r2SCAN+D3(BJ) run on HfSnS4 [P-3m1], V substituting for Sn, 1 in 4 finished: substitution energy = -0.6 eV